Calculated properties

BEEF-vdW predicts that orthorhombic GeTa3C3Sn (#38) has a heat of formation of 0.37 eV atom⁻¹.
PBEsol gives cubic Ti-Cu-Al compound TiCu2Al (#216) a heat of formation of -0.17 eV atom⁻¹.
PET-MAD-S 1.6 (machine-learned potential) predicts that RbAg5 (P6/mmm) has a heat of formation of 0.06 eV atom⁻¹.
PET-MAD-S 1.6 (machine-learned potential) predicts that AgSbSn (I4mm) has a heat of formation of 0.20 eV atom⁻¹.
r2SCAN+rVV10 predicts that tetragonal Mg-Ni-Al compound MgNi2Al (#123) has a heat of formation of -0.40 eV atom⁻¹.
RPA@r2SCAN gives cubic RbKNaSb (rubidium potassium sodium antimonide) (#216) (remark: doubtful: it includes the strain energy of another functional's geometry) a heat of formation of -0.53 eV atom⁻¹.
LDA gives In2TeSe (P-6m2) a heat of formation of -0.36 eV atom⁻¹.
PBEsol predicts that Cs2Li4AsSb (Pmm2) has a heat of formation of -0.57 eV atom⁻¹.
optB88-vdW predicts that tetragonal Mg-Sc-Ru compound Mg3Sc2Ru (#123) (remark: doubtful: it includes the strain energy of another functional's geometry) has a heat of formation of -0.29 eV atom⁻¹.
r²SCAN predicts that tetragonal W-Ni compound WNi4 (#87) has a heat of formation of -0.06 eV atom⁻¹.
OFR2 gives Ta2Al3Si (Fmmm) a heat of formation of 0.00 eV atom⁻¹.
PET-OMAD-S (machine-learned potential) gives monoclinic ordered Ba5Sb0.5P3.5 (#5) a heat of formation of -1.02 eV atom⁻¹.
SCAN predicts that monoclinic Cs2RbInF4 (cesium rubidium indium fluoride) (#10) (remark: doubtful: it includes the strain energy of another functional's geometry) has a heat of formation of -2.55 eV atom⁻¹.
LDA predicts that Ti3CuRh2 (P4/mmm) (remark: doubtful: it includes the strain energy of another functional's geometry) has a heat of formation of -0.51 eV atom⁻¹.
optB88-vdW predicts that orthorhombic ordered Cs0.2Rb0.8I (#71) (remark: doubtful: it includes the strain energy of another functional's geometry) has a heat of formation of -1.85 eV atom⁻¹.
PBEsol predicts that La6MoS12 (R-3) has a heat of formation of -1.76 eV atom⁻¹.